gaseous Rh(CO)3, name: tricarbonylrhodium by B2GP-PLYP-D3(BJ)//ωB97X-D3(BJ) (remark: not checked against measurements) → IE_v 7.99 eV, first adiabatic ionization energy 7.62 eV, EA_vert 2.06 eV, EA (adiabatic) 2.70 eV, vertical detachment energy of the anion 3.47 eV
bcc cesium, structure optimized with r2SCAN by LAK → ⟨v<sub>F</sub>⟩ 6.38 ×10⁵ m/s
inner-sphere complex formation in water ([HfF(H<sub>2</sub>O)<sub>7</sub>]³⁺ + F⁻ ⇌ [HfF<sub>2</sub>(H<sub>2</sub>O)<sub>6</sub>]²⁺ + H<sub>2</sub>O) by ωB97M-V/C-PCM//B3LYP-D4 with no outer waters (remark: the same calculation in ωB97M-V/SMD missed its lab check) → log stability constant (log₁₀ K) at 25 °C 34.0
IrAl (Pm-3m), Ru at the Al position (RuAl) by r²SCAN + defect scattering theory (remark: not checked against measurements; may not be converged with the cell's size; spin-orbit coupling would change it) → specific residual resistivity (dilute limit) 32.1 μΩ cm per at.%
amorphous indium gallium oxide with an atomic In:Ga ratio of 1:5, Ga atom (neighbours O at 1.88, 1.90 and 1.92 Å; nearest metal Ga at 3.08 Å; 1.9 Å from the defect) with the most spin in its sphere at an O vacancy holding one H (charge 0; as H on metal; the missing O was bonded to 1 In and 3 Ga; nearest metals Ga at 1.9 Å, Ga at 2.1 Å, In at 2.3 Å, Ga at 2.3 Å and In at 3.5 Å) by LAK on r²SCAN geometries (remark: not checked against measurements; a learned potential made the glass; it may ionize in a larger cell; the isotropic part lacks core polarization; this form is never the stable one in HSE06) → a<sub>iso</sub> for ⁶⁹Ga 3383 MHz, gallium-69 principal hyperfine value of least magnitude 3313 MHz, principal value of A(⁶⁹Ga) with the second-largest magnitude 3315 MHz, largest-magnitude ⁶⁹Ga A-tensor principal component 3521 MHz
4H-SiC (P63mc) with P on 2.78% of the Si sites (1.3×10²¹ cm⁻³), periodic array of neutral dopants, site beside 4 C (quasi-cubic), at the undoped r2SCAN lattice, site symmetry 3m, no spin-orbit coupling by r2SCAN (remark: not checked against measurements; another form is close in energy, and other methods may prefer it) → E<sub>F</sub> relative to the CB edge (undoped host, rigid bands, equal number of added electrons) 0.378 eV, rigid-band density of states at the Fermi level of the undoped host at the same electron concentration 7.7e+21 per eV per cm³
the aqueous cleavage of the Si-Sb bond of SiH2(OH)-SbH2 (a cluster model of antimony-doped silicon) by water, 3 further explicit waters, in pure water, direct path with no adduct by ωB97M-V/C-PCM//B3LYP-D4 (remark: this method missed its lab check) → G<sub>rel</sub> of the reactant complex (RC) at 25 °C, with the infinitely separated reactants set to zero 19.8 kJ/mol, ΔG(separated reactants → TS1) at 25 °C for Si–Sb cleavage with Si–O formation and H transfer 59.2 kJ/mol, Gibbs free energy change from the separated reactants to the bond-cleaved intermediate bearing a new group on the central atom at 25 °C 39.7 kJ/mol, TS2 free energy referenced to the free reactants (H-transfer step, T = 25 °C) 36.8 kJ/mol, ΔG<sub>PC</sub> relative to isolated reactants (T = 25 °C) -55.6 kJ/mol
amorphous indium zinc oxide with an atomic In:Zn ratio of 1:5, O atom (bonded to 1 In and 3 Zn; 3.87 Å from the defect) at interstitial H (charge +1; as a hydroxyl; nearest metals Zn at 2.4 Å, Zn at 2.5 Å, Zn at 2.6 Å, Zn at 2.6 Å and Zn at 2.7 Å) by HSE06 on r²SCAN geometries (remark: such values missed their lab check; a learned potential made the glass; includes a lasting rearrangement of the glass) → ¹⁷O quadrupolar coupling constant C_Q -1.49 MHz
B in place of one Ti atom 0.2 Å below the TiN(100) surface, relaxed B position: off-site by rev-vdW-DF2 (remark: this method missed its lab check on pure metals; run without spin, though it may be magnetic; reference state: run without spin, though it may be magnetic) → solute segregation energy (zero at the corresponding site 4.2 Å deep, negative where this site is more stable) -0.35 eV
MoCl<sub>5</sub>(ads) on H-precovered Mo(110) with an H areal density of 5.3 × 10^14 cm⁻², cell cross-section 1.12 nm^2 by RPBE//rev-vdW-DF2 (remark: the same calculation in rev-vdW-DF2 missed its lab check on clean surfaces; it may split as it lands) → adsorption energy (negative values indicate binding) -4.13 eV
clean (0001)-oriented α-Al<sub>2</sub>O<sub>3</sub> surface, C atom (bonded to N and 3 C; C-N 1.46 Å, C-C 1.54 to 1.55 Å) of intact adsorbed W(NtBu)2(NMe2)2, surface concentration Γ = 0.73 nm⁻² by PBEsol ΔSCF on r²SCAN+rVV10 geometries (remark: not checked against measurements) → core-level C 1s binding-energy shift (relative to C bonded to N and 3 C in gaseous W(NtBu)2(NMe2)2) 1.22 eV
HCOO adsorbed on Ru(0001) precovered with 0.6 cymene per nm², 1.59 nm² cell, cymene: p-cymene by RPBE//rev-vdW-DF2 (remark: the same calculation in rev-vdW-DF2 missed its lab check on clean surfaces; the clean surface's cell may differ in width) → adsorption energy relative to that on the clean surface (positive = destabilized) 0.05 eV
RhAl (rhodium aluminide) (Pm-3m), [001](110) slip, 2% in-plane biaxial compression by LDA on r²SCAN geometries (remark: not checked against measurements) → γ<sub>us</sub> (normal relaxation only) 1546 mJ/m²
CH<sub>3</sub>N(CH)CH_ads on nickel (111) by rev-vdW-DF2 → adsorbate net charge from Bader charge analysis -0.46 e, work function change upon adsorption at one adsorbate per 0.85 nm² -1.26 eV, wavenumber of the stiffest harmonic adsorbate mode 3050 cm^-1
Sc_Al–Sc_Al pair at the 180° (10-10) domain wall in wurtzite AlN, zigzag 180° wall of IDB* type, supercell charge 0, defect coordinates (0.333, 0.667, 0), (-0.667, -0.333, 0) in the cell of the non-polar parent, A = 93 Å² per defect by HSE06 on r²SCAN+rVV10 geometries (remark: not checked against measurements) → binding energy of the defect to the domain wall, positive for attraction 0.065 eV, absolute difference in defect energy between the two domains 0.000 eV
BN (boron nitride) (F-43m), Fe at the B position (FeB), neutral charge state, spin magnetic moment 5 μ<sub>B</sub> by r²SCAN + T-matrix and Boltzmann transport (remark: this method missed its lab check; leaves out scattering by the defect's spin or reorientation) → k<sub>L</sub> (300 K, defect conc. 1e17 cm⁻³) 811 W/m·K, lattice thermal conductivity κ<sub>L</sub> (300 K, 1e18 defects/cm³) 783 W/m·K, 300 K lattice thermal conductivity at a defect density of 1E19 cm-3 651 W/m·K, lattice contribution to the thermal conductivity at room temperature with 1 × 10²⁰ defects per cm³ 347 W/m·K, lattice thermal conductivity κ<sub>L</sub> (300 K, 1e21 defects/cm³) 113 W/m·K
pristine surface of amorphous InGaZnO<sub>4</sub>, C atom (in C6H15InN; bonded to 3 H and In) of reacted (3-dimethylaminopropyl)dimethylindium (split into C6H15InN (on O) and CH3 (on In)), surface concentration Γ = 0.86 nm⁻² by HSE06 ΔSCF on r²SCAN+rVV10 geometries (remark: not checked against measurements; one small patch, and a learned potential made the glass; other products may be lower) → core-level C 1s binding-energy shift (relative to C bonded to 3 H and In in gaseous InMe2(dmp)) 0.93 eV
gaseous Al(NEtMe2), name: (ethyldimethylamine)aluminium by ωB97M-V//ωB97X-D3(BJ) → spin multiplicity of the ground state 2
thermal ALD of Rh on Rh(111) from [RhCl(PF3)2]2, then (CH3)3CNH2, doses: 10 Pa for 2 s then 100 Pa for 10 s, with 5 s purges by a mean-field microkinetic model on r²SCAN+rVV10//rev-vdW-DF2 (worse than guessing on published processes) (remark: this model missed its lab check; the slab's lower magnetic state isn't used; unlimited, CVD-like growth from an endless supply of gas; not yet steady) → net areal density of Rh atoms added per cycle at 400 °C 0.17 atoms/nm²
zinc blende Al0.67Sc0.33N with In on 2.08% of the cation sites, stress-free, one quasi-random Al31Sc16InN48 cell by LDA (remark: not checked against measurements) → a-axis lattice parameter 4.507 angstrom
Co adatom on Cl-precovered, Si-terminated CoSi<sub>2</sub>(111) (8.1 Cl/nm²), cell cross-section 1.12 nm^2 by rev-vdW-DF2 (remark: the surface itself rearranges) → adsorbate net charge from Bader charge analysis 0.22 e, adsorbate-induced work function change -0.23 eV, wavenumber of the stiffest harmonic adsorbate mode 215 cm^-1
gas-phase ion-pair dissociation e⁻ + TiOI₂ → TiI₂⁺ + O⁻ + e⁻ by r²SCAN-D4//ωB97X-D3(BJ) (remark: not checked against measurements) → thermochemical threshold E<sub>th</sub>(0 K) 12.93 eV
amorphous Si3N4 with 4.3 F and 4.3 NH per nm², band of the N-H stretch of hydrogen-bonded NH bonded to two Si (one mode per cell), supercell cross-section 1.2 nm² by r²SCAN+rVV10 (remark: one small patch, and a learned potential made the glass) → mean length of the bonds involved in the stretch 1.015 angstrom, k<sub>∥</sub> (Cartesian, interatomic, along the bond) 40.9 eV/Å², d<sub>HB</sub>(H···F) 2.19 angstrom
cristobalite-like germanium diselenide (I-42d), Sb at the Se position (SbSe) by HSE06 (remark: the host's gap may be too narrow; not checked against measurements) → donor level (1+/0) above E<sub>v</sub> 0.83 eV, donor level (1+/0) below E<sub>c</sub> 1.64 eV, acceptor level (0/1−) above E<sub>v</sub> 1.68 eV, acceptor level (0/1−) below E<sub>c</sub> 0.79 eV